Calculated properties

monoclinic La5AuTe4 [C2/m] was studied in r2SCAN+rVV10, where its formation enthalpy equals -1.63 eV atom⁻¹.